Computed values

compound & symmetry & system & method & nearest-neighbor Br-Sc distance (charge state -1) [Å] & Δr(Br) from the lattice site, q = -1 [Å] \\
\hline
cubic Sc2O3 & Ia-3 & Br on O's site & r²SCAN & 2.43 & 0.34 \\